First-principles data

| formula | symmetry | system | functional | remark | result |
|---|---|---|---|---|---|
| Rh7Co2 | P-31m, No. 162 | - | DFT-r2SCAN | not the ground state | unit-cell edge length a 4.608 Å; unit-cell edge length c 6.518 Å; calculated density 11.61 g/cm^3; mean nearest-neighbour distance 2.622 Å; shortest interatomic distance 2.621 Å |
| Sc4Ir2In | R-3m, No. 166 | Pt_Ir, 1 out of 8 | DFT-r2SCAN | - | unit-cell edge length a 4.666 Å; unit-cell edge length c 22.31 Å; average distance from the impurity site to the 11 nearest atoms 2.984 Å; change in average atomic volume 0.447 % |
| TaNbCu3Al3 | P4mm, No. 99 | Li_Cu (next to 2 Al, 6 Cu, 2 Nb and 2 Ta), 1 out of 12 | DFT-r2SCAN | - | unit-cell edge length a 3.843 Å; unit-cell edge length c 7.946 Å; average distance from the impurity site to the 12 nearest atoms 2.679 Å; change in average atomic volume 0.183 % |
| HfRuCoAl | F-43m | Zn substituting for Al, 1 in 8 | DFT-r2SCAN | - | unit-cell edge length a 6.112 Å; average distance from the impurity site to the 8 nearest atoms 2.672 Å; change in average atomic volume -0.060 % |
| Sc6GaN7 | I4/mmm, No. 139 | - | DFT-r2SCAN | - | unit-cell edge length a 3.165 Å; unit-cell edge length c 31.14 Å |
| Sc2InGa2N5 | R-3m | - | DFT-r2SCAN | - | unit-cell edge length a 3.143 Å; unit-cell edge length c 38.16 Å |
| Au4AgCu2Sn5 | P3m1, No. 156 | - | DFT-r2SCAN | - | unit-cell edge length a 4.251 Å; unit-cell edge length c 16.13 Å |
| BaSrPtZn | R3m | K substituting for Sr, 1 in 7 | DFT-r2SCAN | - | unit-cell edge length a 4.474 Å; unit-cell edge length c 24.65 Å; average distance from the impurity site to the 6 nearest atoms 3.432 Å; change in average atomic volume 0.531 % |
| zinc diarsenide | P21/c, No. 14 | Ag_Zn (site 1 of 2), 1 out of 16 | DFT-r2SCAN | - | unit-cell edge length a 9.347 Å; b 7.735 Å; unit-cell edge length c 7.943 Å; average distance from the impurity site to the 4 nearest atoms 2.512 Å; change in average atomic volume 0.559 % |
| ZrSn4S4Se6 | P3m1, No. 156 | Sb_Se (site 4 of 6), 1 out of 18 | r²SCAN+D3(BJ) | - | unit-cell edge length a 3.756 Å; unit-cell edge length c 30.72 Å; average distance from the impurity site to the 3 nearest atoms 2.903 Å; change in average atomic volume 0.726 % |
| CdClI | - | F substituting for Cl in a sheet, 1 in 12 | DFT-HSE06 | - | unit-cell edge length a 4.130 Å; b 6.928 Å; thickness between the outermost atoms 3.704 Å; average distance from the impurity site to the 3 nearest atoms 2.325 Å; areal strain based on area per atom -0.962 % |
| Mg2Rh3In | Cmmm, No. 65 | - | DFT-r2SCAN | - | unit-cell edge length a 4.417 Å; b 13.25 Å; unit-cell edge length c 3.145 Å; calculated density 8.521 g/cm^3; mean nearest-neighbour distance 2.692 Å; shortest interatomic distance 2.682 Å |
| ordered In0.5Ga0.5MnO3 | R3, No. 146 | - | DFT-r2SCAN | - | unit-cell edge length a 5.124 Å; unit-cell edge length c 14.03 Å |
| Ag2FeSnS4 | Fmm2 | Bi substituting for Sn, 1 in 4 | DFT-PBEsol | - | unit-cell edge length a 7.882 Å; b 7.795 Å; unit-cell edge length c 11.51 Å; average distance from the impurity site to the 4 nearest atoms 2.675 Å; change in average atomic volume 1.354 % |
| Hf3VS4Se4 | Pm, No. 6 | P_Se (site 3 of 4), doped with 25% phosphorus | r²SCAN+D3(BJ) | - | unit-cell edge length a 5.870 Å; b 3.577 Å; unit-cell edge length c 12.45 Å; average distance from the impurity site to the 3 nearest atoms 2.419 Å; change in average atomic volume -2.559 % |
| B20 PtAl | P213, No. 198 | Mo_Al, 1 out of 16 | DFT-r2SCAN | - | unit-cell edge length a 4.899 Å; average distance from the impurity site to the 7 nearest atoms 2.689 Å; change in average atomic volume 1.268 % |
| FeAl3Si2 | Pbcn, No. 60 | Co_Fe, 1 out of 4 | DFT-r2SCAN | - | unit-cell edge length a 6.010 Å; b 6.012 Å; unit-cell edge length c 9.439 Å; average distance from the impurity site to the 10 nearest atoms 2.479 Å; change in average atomic volume -0.049 % |
| Hf5NbIn2 | C2/m | Zn substituting for In, 1 in 8 | DFT-r2SCAN | - | unit-cell edge length a 6.167 Å; b 6.166 Å; unit-cell edge length c 9.515 Å; average distance from the impurity site to the 12 nearest atoms 3.103 Å; change in average atomic volume -1.018 % |
| AgAl4 | C2/m, No. 12 | Ge_Al, 1 out of 24 | DFT-r2SCAN | - | unit-cell edge length a 8.990 Å; b 4.052 Å; unit-cell edge length c 6.363 Å; average distance from the impurity site to the 12 nearest atoms 2.883 Å; change in average atomic volume 0.353 % |
| ordered Mg0.5Cd0.5Se0.75Te0.25 | Cm, No. 8 | Cu_Cd (next to 4 Se), 1 out of 8 | DFT-r2SCAN | - | unit-cell edge length a 14.41 Å; b 4.274 Å; unit-cell edge length c 7.531 Å; average distance from the impurity site to the 4 nearest atoms 2.472 Å; change in average atomic volume -2.005 % |
| ordered Cd0.5Zn0.5Se0.5Te0.5 | I212121, No. 24 | - | DFT-r2SCAN | - | unit-cell edge length a 6.144 Å; b 6.160 Å; unit-cell edge length c 12.07 Å |
| KPrS2 | R-3m, No. 166 | Bi_Pr, 1 out of 7 | DFT-PBEsol | - | unit-cell edge length a 4.136 Å; unit-cell edge length c 21.69 Å; average distance from the impurity site to the 6 nearest atoms 2.835 Å; change in average atomic volume -0.068 % |
| ω-titanium | - | Pt_Ti (14-fold site), 1 out of 36 | DFT-r2SCAN | - | unit-cell edge length a 4.566 Å; unit-cell edge length c 2.795 Å; average distance from the impurity site to the 14 nearest atoms 2.945 Å; change in average atomic volume -1.095 % |
| In2Ga4P5As | P3m1, No. 156 | Pb_Ga (site 2 of 4), doped with 25% lead | DFT-r2SCAN | - | unit-cell edge length a 4.043 Å; unit-cell edge length c 20.63 Å; average distance from the impurity site to the 4 nearest atoms 2.764 Å; change in average atomic volume 8.356 % |